DFT results

compound & space group & functional & remark & ΔE_mix vs. R-3m Nb2IrCo3 and R-3m Nb2RuCo3 [meV/atom] \\
\hline
rhombohedral Nb8Ru3IrCo12 & R-3m & DFT-r2SCAN & doubtful: the cell and its end members may not have kept one structure & 0.791 \\